Computed values

[r2SCAN+rVV10] clean (111) surface of iridium, band of the rock of CH2 bonded to C and Zn (mixed with the rock of CH3 bonded to C; one mode per cell) at the reacting site after the step ZnEt2 → ZnEt* + Et*, 1.0 nm² supercell (remark: such values missed their lab check in r2SCAN+rVV10; noisy force constants; the product may have lower forms): harmonic frequency = 612 cm⁻¹, vibrational wavenumber in the harmonic approximation with hydrogen exchanged for deuterium = 463 cm⁻¹
[ωB97M-V/SMD//B3LYP-D4] Si–Si bond-breaking reaction between OH⁻ and Si(OH)3-Si(GeH3)3, a cluster model for SiGe, in water, 3 additional explicit H₂O, etchant at 1 mol L⁻¹, associative reaction path (remark: this method missed its lab check; the change with temperature is unreliable): ΔG‡(80 °C, largest rise from reactants or any earlier minimum) = 55.1 kJ mol⁻¹, log10 k (Eyring, per bond, k in s⁻¹, 80 °C, 1 M etchant) = 4.7
[LAK on r2SCAN geometries] non-crystalline In–Ga–Zn oxide with [In]:[Ga]:[Zn] = 2:3:1, O atom (bonded to 3 Ga; 2.95 Å from the defect) at an O vacancy holding one H (charge +1; as H on metal; the missing O was bonded to 1 In and 2 Ga; nearest metals Ga at 1.8 Å, In at 2.2 Å, Ga at 2.5 Å, Ga at 3.4 Å and Ga at 3.8 Å) (remark: such values missed their lab check; a learned potential made the glass): oxygen-17 quadrupolar coupling C_Q = 5.52 MHz
[HSE06 on r2SCAN geometries] amorphous In-Ga oxide (In:Ga = 3:1), O atom (bonded to 3 In and 1 Ga; 3.59 Å from the defect) at interstitial H (charge +1; as a hydroxyl; nearest metals In at 2.4 Å, In at 2.6 Å, In at 2.6 Å, In at 2.8 Å and In at 2.9 Å) (remark: such values missed their lab check; a learned potential made the glass): oxygen-17 quadrupolar coupling C_Q = 1.62 MHz
[r2SCAN] TiAl (P4/mmm), L1₀ lattice, pulled along [101], remaining stresses relaxed (remark: run without spin, though a magnetic state lies lower at the highest stress): lateral strain in the [010] direction at 1% elongation = -0.5 %, lateral strain in the [010] direction at 2.5% elongation = -1.4 %, lateral strain in the [010] direction at 5% elongation = -3.2 %, lateral strain in the [010] direction at 7.5% elongation = -4.8 %, lateral strain in the [010] direction at 10% elongation = -6.3 %, lateral strain in the [010] direction at 12.5% elongation = -8.0 %
[optB86b-vdW on r2SCAN geometries] Ti2CN (I41/amd), gold interstitial migration, atomically ordered alloy (remark: not checked against measurements): diffusion barrier along [100] = 2.44 eV, migration barrier in all three dimensions = 2.52 eV, dissolution energy of Au at the rate-limiting saddle point (reference: bulk gold) = 12.54 eV, true interstitial energy above the ground-state configuration on a host lattice site = 1.91 eV, interstitial migration energy Em along a path that never takes a substitutional site = 0.61 eV
[HSE06 on r2SCAN geometries] amorphous InZnO_x (In/Zn = 5/1), In atom (bonded to 6 O; 3.99 Å from the defect) at an O vacancy holding one H (charge -1; as H on metal; the missing O was bonded to 3 In; nearest metals In at 1.9 Å, In at 2.0 Å, In at 3.4 Å, In at 3.5 Å and Zn at 3.5 Å) (remark: such values missed their lab check, which had only other elements; a learned potential made the glass; it may ionize in a larger cell; metals trap two of the electrons, and in HSE06 such forms are almost never as stable as charge +1): C_Q (e²qQ/h) of ¹¹⁵In = 205 MHz
[rev-vdW-DF2] adsorbed SiH2CH3 on CoSi(100) (mixed Co/Si termination, CO precoverage 3.4 nm⁻²), 1.17 nm² surface supercell (remark: this method missed its lab check on clean surfaces): ΔEf (vs. CH4(g), SiH4(g), H2(g)) = -1.14 eV, coverage-induced change in adsorption energy from the clean surface (positive if weaker) = -0.12 eV
[r2SCAN] amorphous In2O3, O atom (bonded to 4 In; 2.91 Å from the defect) at interstitial H (charge -1; as a hydroxyl; nearest metals In at 2.6 Å, In at 2.7 Å, In at 2.7 Å, In at 2.9 Å and In at 2.9 Å) (remark: not checked against measurements; a learned potential made the glass; metals trap two of the electrons, and in HSE06 such forms are almost never as stable as charge +1; includes a lasting rearrangement of the glass; without the cell's charged background, about 0.2 eV higher per unit of positive charge; with the core hole its sign may differ): initial-state O 1s binding energy relative to the average for oxygen in the defect-free film = -0.02 eV, O 1s binding energy shift without final-state effects, relative to the same atom in the absence of the defect = -0.32 eV
[r2SCAN+rVV10] α-cristobalite SiO2(101) surface with 4.9 single silanol groups per nm², C atom (in a molecule with no bond to the surface; bonded to 3 H and N; one of 4 alike) of intact adsorbed Zr(NEtMe)4, surface coverage 0.61 nm⁻² (remark: at best metastable, as a reacted form is lower): shortest C-H bond distance = 1.09 Å, distance from C to its farthest bonded H neighbor = 1.10 Å, d(C–N) = 1.45 Å, perpendicular height above the outermost heavy atom of the adsorbate-free substrate = 5.7 Å
[r2SCAN] non-crystalline In–Ga–Zn oxide with [In]:[Ga]:[Zn] = 3:2:1, Zn atom (bonded to 4 O; 3.32 Å from the defect) at interstitial H (charge -1; as H on metal; nearest metals Zn at 1.8 Å, In at 1.8 Å, In at 2.7 Å, Zn at 3.3 Å and Zn at 3.3 Å) (remark: such values missed their lab check; a learned potential made the glass; usually not the lowest form at this charge): C_Q(⁶⁷Zn) = 8.9 MHz, asymmetry ηQ of the quadrupole coupling tensor = 0.68
[r2SCAN] amorphous InGaO_x (In/Ga = 1/1), O atom (bonded to 2 In and 1 Ga; to 1 In and 2 Ga without the defect; 2.62 Å from the defect) at interstitial H (charge +1; as a hydroxyl; nearest metals In at 2.5 Å, In at 2.6 Å, In at 2.7 Å, Ga at 2.8 Å and Ga at 2.8 Å) (remark: not checked against measurements; a learned potential made the glass; includes a lasting rearrangement of the glass; without the cell's charged background, about 0.2 eV higher per unit of positive charge; with the core hole its sign may differ): initial-state O 1s binding energy relative to the average for oxygen in the defect-free film = -0.27 eV, O 1s binding energy shift without final-state effects, relative to the same atom in the absence of the defect = -0.10 eV
[r2SCAN + one-dimensional multiphonon theory with HSE06 coupling] wurtzite GaN, complex of boron replacing gallium and arsenic replacing nitrogen (BGa–AsN), total spin moment of 0 μB in the +2 charge state and 1 μB in the +1 charge state (remark: one charge would lose its carrier to a band; from an extrapolated curve; other routes probably dominate; depends on where the coupling is taken; such values missed their lab check badly, and real capture can be far faster): electron-capture cross section of the +2 charge state at room temperature, direct multiphonon process = 4.6e-16 cm²
[DD-PBE0 on HSE06 geometries] HfZrO4 (Pc), W on Hf's site next to interstitial H, polar orthorhombic phase, Hf and Zr in alternate (001) planes, charge 0, spin 1/2, about C1 symmetry, nucleus: O with 1 W at 2.12 Å, 2 Zr at 2.16 to 2.30 Å and 1 Hf at 2.26 Å, 2.12 Å from the atom with the most spin (remark: the sign means little, as η is near 1): ¹⁷O NQCC = -1.88 MHz
[r2SCAN] monoclinic HfO2 (P21/c), C on O's site next to W on Hf's site, in its lowest form at each charge (remark: not checked against measurements): relaxation volume (charge state -1, electron reservoir at the VBM) = 4.3 Å3, defect relaxation volume in charge state -1 at EF = E_CBM = 3.4 Å3
[r2SCAN+rVV10] unsupported 6-cation-layer Hf0.5Zr0.5O2 (001) slab cleaved from the monoclinic P21/c phase, Hf and Zr in alternate planes, 2×1 cell, bare, doped with 1 Ce for Hf per 53 Å² cell, dopants in the outermost cation layer at the face with the lower vacuum level before doping (remark: not checked against measurements): mean effective co-ordination number of cerium = 4.3, average bond length d_avg at the Ce site = 2.180 Å, avg. Ce partial charge (Bader) = 2.35 e, average change in host bond vectors far from the dopant sites = 0.00 Å
[rev-vdW-DF2] Al(CH3)3Cl* on Al/Cu-terminated η2-CuAl(001), Miller indices in the b < c < a setting: q_Bader(ads) = -0.86 e, work function shift on adsorption at 1 adsorbate per 1.23 nm² = -0.08 eV, highest harmonic wavenumber of the adsorbate = 3098 cm⁻¹
[r2SCAN+rVV10] polar Pca2₁ phase of Hf0.5Zr0.5O2 with 6.25 cat.% Er and compensating vacancies on 1.56% of O sites, uniform switching through the tetragonal structure, (111) film, ε_biax = 0%, one quasirandom Hf15Zr15Er2O63 cell: average anion displacement relative to the cations = 0.537 Å, effective charge of an anion over its travel = -1.96 e
[r2SCAN + one-dimensional multiphonon theory with HSE06 coupling] CaF2 (Fm-3m), interstitial F, net spin 1 μB at charge 0 and 0 μB at charge -1 (remark: from an extrapolated curve; near or past the s-wave limit, so it only shows fast capture; such values missed their lab check badly, and real capture can be far faster): direct nonradiative multiphonon hole capture cross section at room temperature, initial charge state -1 = 1.8e-14 cm²
[r2SCAN+rVV10 + harmonic transition-state theory on rescaled rev-vdW-DF2 geometries and vibrations] near-surface diffusion of atomic N into the W(100) slab, 1.2 × 10¹⁴ N atoms/cm², from the preferred adsorption site to the preferred site up to 2.15 Å below the surface (remark: the same calculation in rev-vdW-DF2 missed its lab check): decimal logarithm of the rate constant k in reciprocal seconds at 200 °C = -38.3, decimal logarithm of the rate constant k in reciprocal seconds at 300 °C = -29.4, decimal logarithm of the rate constant k in reciprocal seconds at 400 °C = -23.1
[r2SCAN] Mo substituting for W at the coincidence interface of tetragonal WSi2(110) with Ti-terminated TiN(111), solute coverage 1 atom per 0.71 nm², 4:9 coincidence cell, 0.2° rotation, TiN strained 1.2% and 0.4% (remark: this method missed its lab check; an idealized interface, with no sites tried inside the TiN; the conductor would break within itself first): Rice-Wang change in work of separation per solute atom, solute on the TiN fracture surface (negative if embrittling) = 3.51 eV, change in ideal work of separation per unit area on solute segregation, solute remaining on the TiN surface = 0.79 J/m²
[PBE0-D3(BJ)/SMD//B3LYP-D4] oxidation of the Si-Si bond in the SiGe cluster model Si(OH)3-Si(SiH3)(GeH3)2 by aqueous H2O2, multistep oxidation in 1 M etchant with 3 extra explicit solvent waters (remark: this method missed its lab check): ΔG‡(25 °C, largest rise from reactants or any earlier minimum) = 82.4 kJ mol⁻¹, log10 k (Eyring, per bond, k in s⁻¹, 25 °C, 1 M etchant) = -1.6
[HSE06] F on N's site near the interface of Al2O3 on GaN(0001), 0.4 Å into the GaN from interface 1, the Ga face, (0001), of GaN against Al2O3 (remark: one site in one model; one charge is only metastable; includes a wider rearrangement of the stack; this method missed its lab check): thermodynamic charge transition level ε(0/-1) referenced to the GaN valence band maximum = 3.70 eV, thermodynamic charge transition level ε(0/-2) referenced to the GaN valence band maximum = 3.35 eV
[HSE06] wurtzite AlN, complex of calcium replacing aluminum and boron replacing aluminum (CaAl–BAl), charge +1, spin 1, about C1 symmetry, nucleus: Al with 4 N at 1.86 to 1.91 Å, 4.52 Å from the atom with the most spin (remark: the isotropic part lacks core polarization): smallest-magnitude principal value of the ²⁷Al hyperfine tensor = -13.0 MHz, principal ²⁷Al hyperfine coupling of second-largest magnitude = -14.3 MHz, aluminum-27 A-tensor principal value with the largest magnitude = -14.8 MHz